{"compound": "LaBi4Fe5O15", "space_group": "P1, no. 1", "method": "r2SCAN+U", "ΔEf [eV per atom]": -1.79}
{"compound": "Sr2CuFeO6", "space_group": "Fm-3m, no. 225", "method": "r2SCAN+U", "ΔEf [eV per atom]": -1.86}
{"compound": "Sr2Pd3ZnSn4", "space_group": "P-4m2, no. 115", "method": "r²SCAN", "ΔEf [eV per atom]": -0.66}
{"compound": "cubic zirconium(II) hydride", "experimental value": "ZrH2 (I4/mmm): formation enthalpy -166.1 kJ/mol (298 K)", "method": "r²SCAN", "ΔEf [eV per atom]": -0.62}
{"compound": "RbK2AsBr6", "space_group": "R3, no. 146", "method": "r2SCAN+rVV10", "ΔEf [eV per atom]": -1.34}
{"compound": "Cs2CaMnCl6", "space_group": "Fm-3m, no. 225", "method": "r2SCAN+U+rVV10", "ΔEf [eV per atom]": -2.30}
{"compound": "Sc3Hf3FeBi2", "space_group": "P-62m, no. 189", "method": "r²SCAN", "ΔEf [eV per atom]": -0.39}
{"compound": "Pd2CuAu4", "space_group": "C2/m, no. 12", "method": "r²SCAN", "ΔEf [eV per atom]": -0.10}